Simulation summary

Calculations on S replacing F (next to 1 Hg) in Cs₂HgF₄ (I4/mmm, tetragonal) (at a (001) biaxial strain of -1.5% (ordered structure's axes), site fraction 1/20) with r²SCAN yield a M_tot per cell of 1 Bohr magnetons and a maximum atom-resolved spin moment of 0.341 Bohr magnetons. With revPBE, we obtain for In replacing Mg (next to 1 Se and 3 Te) in Mg₃SeTe₂ (P6₃mc, hexagonal) (sublattice concentration 1/18) (remark: doubtful) a M_tot per cell of 0.333 Bohr magnetons and a maximum atom-resolved spin moment of 0.055 Bohr magnetons. Calculations on a neutral Li monovacancy in lithium fluoride (LiF) (54-atom supercell) with GGA-PBEsol yield a M_tot per cell of 1 Bohr magnetons and a maximum atom-resolved spin moment of 0.086 Bohr magnetons. Calculations on P substituting for O in Bi2O2Se (I4/mmm) (1 in 10) with LDA (remark: doubtful) yield a M_tot per cell of 0.001 Bohr magnetons and a maximum atom-resolved spin moment of 0.000 Bohr magnetons.